## ZrFe6Ge4 in R-3m, No. 166
r2SCAN meta-GGA results
incompressibility: 148 GPa

## HfTa2N in P4/nmm
r2SCAN meta-GGA results
incompressibility: 225 GPa

## Ni6SnSi in P4/mmm
r2SCAN meta-GGA results
incompressibility: 208 GPa

## TaNi2Al5 in I4/mmm, No. 139
r2SCAN meta-GGA results
incompressibility: 154 GPa

## Mg3Co2Ga7 in C2/c, No. 15
r2SCAN meta-GGA results
incompressibility: 84 GPa

## ZnAlAsS in R3m
r2SCAN meta-GGA results
incompressibility: 74 GPa

## In2GeSe in I-42d, No. 122
r2SCAN+rVV10 results
incompressibility: 51 GPa

## LiCu4 in I4/m
r2SCAN meta-GGA results
incompressibility: 116 GPa

## rock-salt yttrium bismuthide in Fm-3m, No. 225
r2SCAN+rVV10 results
incompressibility: 60 GPa

## thortveitite-type indium disilicate
r2SCAN meta-GGA results
incompressibility: 171 GPa

## TiMoP in P-62m, No. 189
r2SCAN meta-GGA results
incompressibility: 219 GPa

## CaBe2As2 in P-3m1, No. 164
r2SCAN meta-GGA results
incompressibility: 75 GPa